Simulation summary

A surface Rh atom (bonded to 9 Rh, and to Ti of the adsorbate; level with the adsorbate-free surface's top heavy atom) beside intact adsorbed TiF4 on pristine Rh(111) (coverage 1.01 per nm²) was studied in r²SCAN on r²SCAN+rVV10 geometries, where its ground-state QTAIM charge of Rh equals -0.31 e and its final-state partial charge on Rh from Bader analysis, including the charge of the core hole equals -0.39 e.

an isolated neutral Sc–Cu atom pair (lowest electronic state found, relative to the separate atoms) was studied in scalar-relativistic Hartree-Fock (remark: not checked against measurements), where its potential energy of interaction with the atoms 0.2 Å apart equals 11236.9 eV, its potential energy of interaction with the atoms 0.25 Å apart equals 6844.1 eV, its potential energy of interaction with the atoms 0.3 Å apart equals 4393.4 eV, its potential energy of interaction with the atoms 0.35 Å apart equals 2974.7 eV, its potential energy of interaction with the atoms 0.4 Å apart equals 2109.8 eV and its potential energy of interaction with the atoms 0.45 Å apart equals 1541.9 eV.

Within harmonic transition-state theory on optB88-vdW//rev-vdW-DF2, the reaction Mo(NH)Cl3* → MoCl3* + NH* on Mo/N-terminated β-Mo2N(001) (remark: the same calculation in rev-vdW-DF2 missed its lab check on barriers; a much lower path may exist) is found to have a base-10 logarithm of the per-site reverse rate constant in s⁻¹ at 300 °C and unit coverages of 4.3.

Within r²SCAN+rVV10, a TiO2/HfO2 superlattice (rutile phase, (001) stacking) (1 and 3 cation planes in turn, stress-free, space group Cmmm, the ideal rutile cell's axes a ≤ b) (remark: this method missed its lab check; undoped rutile TiO2 comes out much too soft) is found to have a soft-mode wavenumber along a of 182 cm-1, a soft-mode wavenumber along b of 182 cm-1, a polar soft-mode frequency ω_SM along c of 90 cm-1, an a-axis soft-mode contribution normalized to the a-axis ionic dielectric constant of 0.37, a soft-mode share of the b-axis lattice permittivity of 0.37 and a c-axis soft-mode contribution normalized to the c-axis ionic dielectric constant of 0.27.

the gas-phase dissociative ionization e⁻ + AlEt2Cl → AlEtCl + C2H5⁺ + 2 e⁻ was studied in CCSD(T)//ωB97X-D3(BJ) (remark: not checked against measurements), where its 0 K thermochemical limit for the reaction equals 11.38 eV.

The reaction SiH3(g) + H* → SiH4(g) (abstraction by a radical) at a surface Si atom on H-terminated Si(110) (1.25 nm² cell) was studied in RPBE//r²SCAN+rVV10 (remark: not checked against measurements), where its overall reaction energy, from separated reactants to separated products equals -0.55 eV, its E(adsorbed products) − E(separated reactants), before desorption equals -0.45 eV and its energy required to desorb the gaseous product equals -0.10 eV.

The etch step (*O)2SiF2 + HF(g) + HF(g) → (*O)SiF3 + *OH + HF(g) (HF breaking the Si-O back bond, with a second HF as the proton's relay) on a-SiO2 with 4.1 OH/nm² (at a site where one Si atom starts bonded to F at 1.58, F at 1.58, O at 1.59, O at 1.61 Å, 1.45 nm² cell) was studied in ωB97M-V//r²SCAN+rVV10 (remark: r2SCAN+rVV10 missed its lab check on barriers; a better way to the gas may need less; one patch of a glass that a learned potential made; one site of one small amorphous model; the reference surface relaxed to a lower form; the surface is metastable, as it has a lower form), where its max_(i<j) (E_j − E_i) along the reaction path, including desorption equals 0.94 eV.

Within RPBE, the V(Mo)-Au(Mo) associate in Mo (in the lowest form on its migration path) (remark: the same calculation in PBEsol missed its lab check) is found to have a minimum principal component of the elastic dipole tensor (positive = expansive) of -9.6 eV, an intermediate principal elastic dipole component (sign convention: positive = expansive) of -5.7 eV and an elastic dipole tensor, max. principal value (> 0 for expansion) of -5.7 eV.